Q: What does one-shot HSE06 on r2SCAN+rVV10 orbitals and geometries give for a substrate-free film of 5 cation planes cleaved parallel to (111) from a rhombohedral HfO$_2$ crystal (R3) (indexed on a 5.1 × 5.1 × 5.1 Å cell, 1×2 cell, with 1 × (O²⁻ added on the positive face and O²⁻ taken off on the negative face) per 88 Å² cell, faces named by its polarization as cut) (remark: not checked against measurements; the film left that phase as it relaxed, and what it became depends on the search; rough, as the bare film leaves this phase)?
A: The (E − E$_{bare}$)/N for N charge pairs placed on the film's surfaces is -0.734 eV.

Task: estimate the HSE06 on r2SCAN+rVV10 geometries result for a polar o-phase (Pca21) Hf$_{0.5}$Zr$_{0.5}$O$_2$ (011) film with 8 layers of metal ions and vacuum on both sides (polar along c, Hf and Zr ordered in alternate layers, positive face carrying 1 extra NH$_2$⁻ and negative face 1 extra H⁺ per 37 Å²) (remark: not checked against measurements; rough, as the bare film leaves this phase).
Answer: E$_{ads}$ per charge pair put on the faces of the bare film by taking up NH$_3$ (negative if favourable) -0.122 eV

Task: estimate the r2SCAN on r2SCAN+rVV10 geometries result for a free-standing (001) film of 6 cation layers cut from polar orthorhombic (Pca21) ZrO2 (polar axis c, in-plane lattice relaxed, with areas as cut, with 1 × (OH⁻ added on the positive face and H⁺ added on the negative face) per 27 Å² cell) (remark: not checked against measurements; rough, as the bare film leaves this phase).
Answer: E$_{ads}$ per charge pair put on the faces of the bare film by taking up H$_2$O (negative if favourable) 0.842 eV